Computed values

We ran mBEEF on orthorhombic Pt5Mo (No. 65) (remark: doubtful: it includes the strain energy of another functional's geometry) and found that its ΔE_f is -0.22 eV/atom.
When monoclinic Cd2Si2SbPAs2 (No. 5) is calculated with r2SCAN, the ΔE_f is -0.15 eV/atom.
We ran MACE-MPA-0 (machine-learned potential) on tetragonal CoYSb2 (No. 129) and found that its ΔE_f is -0.60 eV/atom.
We ran SevenNet-l3i5 (machine-learned potential) on monoclinic MgCaO4 (No. 14) and found that its ΔE_f is -1.81 eV/atom.